Simulation summary

## tungsten carbide (space group P-6m2), randomly distributed substitutional Cu on W sites, c = 2.9/100 per lattice site, or 6% relative to W sites only
GGA-PBEsol results
d_min(Cu–Cu): 4.02 Å
minimum Cu–W nearest-neighbor distance: 2.74 Å
minimum Cu–C nearest-neighbor distance: 2.12 Å
d_min(W–W): 2.80 Å
minimum W–C nearest-neighbor distance: 2.11 Å
d_min(C–C): 2.65 Å